DFT results

Within PBEsol, ordered TiGe0.4Si0.6 [P2/m] is found to have a density ρ of 5.347 g/cc, an average distance from each atom to its closest neighbor of 2.691 Å, a lattice parameter along the a axis of 6.714 Å, a unit-cell edge length b of 2.766 Å, a length of lattice vector c of 8.089 Å and a lattice parameter β (conventional cell) of 104.2 °.
Within r2SCAN, V2NbP [Cmcm] (biaxial ε∥ = -3%, (001) plane) (remark: doubtful) is found to have a strain energy Es of 32.75 meV per atom.
Within MACE-MPA-0 (machine-learned potential), Ga2Pd4CdMg [P4/mmm] is found to have a G_Hill of 22.98 GPa, a VRH Young's modulus of 64.69 GPa, a Poisson's ratio (Hill) of 0.407, a longitudinal sound speed in the polycrystalline material of 3.990 km s⁻¹, a transverse acoustic velocity vT in polycrystalline form of 1.579 km s⁻¹ and a Debye temperature derived from elastic moduli of 212.3 K.
Within MACE-MPA-0 (machine-learned potential), Co3Ni2Mn [C2/m] is found to have a cell volume per atom of 11 Å³ per atom.